Calculations on an ordered alloy with Sc substituting for 1 of 8 Ga atoms in gallium nitride [P6_3mc] (wurtzite-type, uncharged Ga7ScN8 cell in space group P3m1, [0001] tensile loading with all other stresses relaxed to zero) with DFT-r2SCAN yield a distance between the Ga-N neighbours that the load stretches most (at 12.5% tensile strain) of 2.252 Å, a distance between the Ga-N neighbours that the load stretches most (at 12.9% tensile strain) of 2.293 Å, a distance between the Ga-N neighbours that the load stretches most (at 13.3% tensile strain) of 2.323 Å and a distance between the Ga-N neighbours that the load stretches most (at 15% tensile strain) of 2.436 Å.